Ru2CuAl3 [P4/nmm, tetragonal] by r2SCAN+SOC => DOS within ~0.4 eV of EF 0.315 states/eV per atom
Pd7Cu [Fm-3m, cubic], cobalt-on-copper substitution, 1 in every 4 substituted by HSE06 hybrid DFT (remark: doubtful) => DOS within ~0.4 eV of EF 0.537 states/eV per atom, net spin magnetisation per cell 14.3 μ_B
Cd8SSe2Te5 [Pmm2, orthorhombic], neutral cadmium-site vacancy (next to 2 Se and 2 Te), pure-element reservoirs, 32-atom supercell by HSE06 hybrid DFT (remark: doubtful: it includes the strain energy of another functional's geometry) => formation enthalpy 3.6 eV
CaZnO2 [Pnma, orthorhombic], silver-on-calcium substitution, 1 in every 8 substituted by HSE06 hybrid DFT => ΔE_sub 7.1 eV
(110) La4Ag3Cu surface [P4/mmm, tetragonal], 10.5 Å thick layer by HSE03 (remark: doubtful) => DOS within ~0.2 eV of EF 0.853 states/eV per atom
Ge2ZnO2Cl2 [P-1, triclinic] by rev-vdW-DF2 (remark: doubtful) => reciprocal of the direction-averaged inverse hole effective mass 1.464 m_e
RhSb3Se6S2 [C2/m, monoclinic] by rMS-RPBEl (remark: doubtful: it includes the strain energy of another functional's geometry) => ΔH_mix relative to RhSb3S8 (R-3m) and RhSb3Se8 (R-3m) 1.686 meV per atom
InGa3P2As2 [R3m, rhombohedral], neutral arsenic-on-phosphorus antisite defect (site 3 of 4), pure-element reservoirs, 48-atom supercell by r2SCAN meta-GGA => formation enthalpy 0.0 eV
TiSnS4 [I-4, tetragonal], indium-on-titanium substitution, 1 in every 5 substituted by DFT (PBEsol) => ΔE_sub 3.0 eV
TiW7 [P-4m2], Ag substituting for Ti, 1 in 4 by r2SCAN meta-GGA => DOS within ~0.4 eV of EF 0.605 states/eV per atom
Ti3AgS6 [P-31c], P substituting for S, 1 in 24 by DFT (PBEsol) => DOS within ~0.4 eV of EF 0.369 states/eV per atom
Sb2S2Te [R3m, rhombohedral], sheet, layer count 1 by HISS (remark: doubtful) => reciprocal of the direction-averaged inverse hole effective mass 0.331 m_e
AgSn [I4/m], (101) surface, 8.9 Å film by HSE12s (remark: doubtful: it includes the strain energy of another functional's geometry) => surface energy per unit area 0.5 J/m²
Fr2TlAlF6 [Fm-3m], Ge substituting for Al, 14.3% Ge by HSE06 hybrid DFT => calculated widest DOS gap near the Fermi level EF 3.591 eV, calculated occupied-unoccupied gap 1.480 eV, net spin magnetisation per cell 1 μ_B, maximum atom-resolved spin moment 0.294 μ_B
ordered Ga0.625Al0.375As [P-4m2, tetragonal], silicon-on-arsenic substitution (next to 1 Al and 3 Ga), 1 in every 32 substituted by HSE06 hybrid DFT => calculated occupied-unoccupied gap 0.000 eV
MgAuIn, (110) film, thickness ≈ 9 Å, Hg substituted for the outermost Au by HSE06 hybrid DFT => workfunction 4.1 eV
Sr3CaFePtO8 [Amm2, orthorhombic] by PBEsol+DMFT => largest lasting magnetic moment of any d shell in the paramagnetic regime 3.780 μ_B, maximum equal-time d-shell moment 3.921 μ_B
Y2Co4GaGe3 [P-4m2, tetragonal], indium-on-gallium substitution, 1 in every 4 substituted by DFT (PBEsol) => DOS within ~0.4 eV of EF 0.775 states/eV per atom
Mg4La2AuAg [Amm2, orthorhombic] by r2SCAN meta-GGA => length of lattice vector a 8.182 Å, lattice parameter b 4.630 Å, c lattice constant 10.55 Å
(100) MgAg2GeTe4 surface [I-42m, tetragonal], 12.7 Å thick layer by r2SCAN meta-GGA => surface energy per unit area 0.4 J/m²
Fe6CoGe [R-3m, rhombohedral], neutral germanium-on-cobalt antisite defect, 32-atom supercell by r2SCAN meta-GGA => mean outward relaxation of the nearest neighbours around the defect 0.054 Å, maximum displacement of a host atom from its unrelaxed position 0.059 Å
LiMnIrO6 [P312] by HSE06 hybrid DFT (remark: doubtful: the run may have ended in a false, metastable or unconverged electronic or spin state) => total magnetic moment per atom 0.3 Bohr magnetons per atom
(11-20) ordered GeSe0.5Te0.5 surface [R3m, rhombohedral], 6.1 Å thick layer by vdW-DF3-opt2 (remark: doubtful: it includes the strain energy of another functional's geometry) => surface energy per unit area 0.5 J/m²
(10-10) Y3ZnGa2 surface [P-3m1, trigonal], 4.3 Å thick layer by DFT-LDA => workfunction 3.4 eV